DFT results

crystal, symmetry, system, method, result, observed
Zr₄Ir₂Co, R3̄m, at 8 GPa, optPBE-vdW, theoretical band gap 0.00 eV, -
CuO, R3m, "+2.4% biaxial strain in the (0001) plane, other dimensions held", WC, theoretical band gap 0.00 eV, -
GdH₃, P6₃/mmc, -2% biaxial strain in the (0001) plane, PBEsol, net magnetic moment 1.75 μB/atom, -
Ge₃Si₂C, Cm, -1% biaxial strain in the (001) plane, GFN1-xTB (tight binding), volume 18.6 Å³/atom, -
NaGaS₂, I4̄2d, -, HSE06, theoretical smallest direct gap 3.843 eV; hole mass (harmonic mean over directions) 0.675 m_e, -
InGa₂TeSe₂, P3m1, at 1 GPa, HSE06+D3, change in volume -4.576 %, -
epsilon-Fe₃N, -, spins up-down-up-down, r²SCAN, net magnetic moment 0.00 μB/atom, Fe3N (P6322): saturation moment per atom = 1.51 μB (average per Fe atom)
LiEuBi, P63/mmc, -, LDA (VWN), net magnetic moment 2.33 μB/atom, -
Pt₂Al₃, P3̄m1, +1.2% uniaxial strain along [0001], PBEsol, "density of states within about 0.2 eV of the Fermi level 0.171 states/eV per atom; energy relative to the unstrained cell 1.768 meV/atom; uniaxial stress, positive in tension 2.979 GPa", -
Li₂YbYF₈, I4̄, -, PBEsol, density 5.135 g/cm³; mean distance to the nearest neighbour 1.944 Å; lattice constant a 5.127 Å; lattice constant c 10.53 Å; mean distance from the Y site to its 8 nearest neighbours 2.259 Å, -
K₂CdSiS₄, I4̄2m, -, LC-ωPBE, theoretical band gap 7.76 eV, -
LaZrN₂, R3̄m, +0.75% biaxial strain in the (0001) plane, SG4, "density of states within about 0.2 eV of the Fermi level 0.264 states/eV per atom; mean Fermi velocity 7.503 10⁵ m/s; energy relative to the unstrained cell 1.475 meV/atom; mean in-plane stress, positive in tension 2.355 GPa", -
BaLaAlO4, Imma, -, HSE06, volume 15.8 Å³/atom, -
InB₆N₄As₃, Imm2, on the lattice of InB6N4P3, r²SCAN, density of states within about 0.4 eV of the Fermi level 0.065 states/eV per atom, -
Al₃PAsSb, P3m1, -, PET-OMAD-S+D3(BJ) (machine-learned potential), volume 23.2 Å³/atom, -
Cr2Ru3Rh3Cd4, Pmmm, -, PBEsol+DMFT, largest lasting moment of a d shell in the paramagnet 0.564 μB; largest instantaneous moment of a d shell 2.113 μB; mass enhancement of the quasiparticles 1.425, -